Compound  Space group  System  Theory  Result
ThSe  Fm-3m  (100)-oriented surface  r²SCAN  surface energy 0.75 J/m²
Li2Sn2S3  R-3m  (01-18) surface  r2SCAN+rVV10  surface energy 0.39 J/m²
monoclinic Y2O3  C2/m  wavelength: 193, thickness: 2000, diameter: 50, bias: 3, gap: HSE06, bands: semilocal  HSE06, with r2SCAN's spin-orbit correction  computed band gap in the photodiode 5.60 eV
BeBPS  R3m  temperature: 300  HSE06  lattice thermal conductivity along c at 300 K by the Boltzmann equation in HSE06 195.33 W/(m K)